Calculated properties

Calculations on VCoB4 (space group R-3m, rhombohedral) with r2SCAN meta-GGA yield a cell volume per atom of 8 Å³/atom.
With r2SCAN meta-GGA, we obtain for ZrMnSi (space group P-62m, hexagonal) a formation energy of -0.8 eV/atom.
Calculations on the Zn2MnO3(910) surface (space group Cm, monoclinic) with r2SCAN+U yield a specific surface energy of 1.1 J/m².
Calculations on VWNi2 (space group R-3m, rhombohedral) with r2SCAN meta-GGA yield a cell volume per atom of 12 Å³/atom.
Calculations on NaTi(CN2)2 (space group R-3m, rhombohedral) (double counting: fixed, bands: r2scan, kelvin: 600) with r2SCAN+DMFT at 600 K with a fixed double counting, paramagnetic yield a calculated paramagnetic-phase band gap from dynamical mean-field theory of 0.0 eV, a largest long-lived local moment along one axis in paramagnetic DMFT of 0.72 μB and a largest single-axis instantaneous local moment from dynamical mean-field theory of 1.45 μB.
Calculations on La3RuGe2 (space group Pnma, orthorhombic) with r2SCAN meta-GGA yield a first-step H2 uptake by mass of 0.20 %.
With r2SCAN meta-GGA, we obtain for TiWN3 (space group C2/m, monoclinic) (no spin) a calculated min. direct gap of 0.27 eV.
Calculations on AuGaSiO5 (space group Aem2, orthorhombic) with r2SCAN meta-GGA yield a formation energy of -1.7 eV/atom.
Calculations on AlTaWO7 (space group P1, triclinic) with r2SCAN+rVV10 yield a volumetric mass density of 7.80 g/cc, an energy above the lowest-energy combination of other phases of 50 meV per atom and a cohesive energy per atom of 6.88 eV/atom.
Calculations on bismuth antimonide (BiSb) (space group Pnma, orthorhombic) with r2SCAN meta-GGA yield a formation energy of 0.0 eV/atom.
With r2SCAN meta-GGA, we obtain for the NbCr2C2(0001) surface (space group R-3m, rhombohedral) a specific surface energy of 1.6 J/m².
With r2SCAN meta-GGA, we obtain for BaCoN (space group Pnma) a G-modulus of 23 GPa and a tensile modulus of 61 GPa.